Simulation summary

HSE06 gives a phosphorus vacancy near the interface of Al2O3 with the In-terminated (001) surface of InP (depth 2.0 Å into InP from interface 1 (top cation-terminated InP(001)/Al2O3 interface), bonded to 4 In) (remark: one site in one model; this method missed its lab check) an isotropic In-115 hyperfine coupling constant of the atom with the largest spin density, charge state +2 of 2892.1 MHz.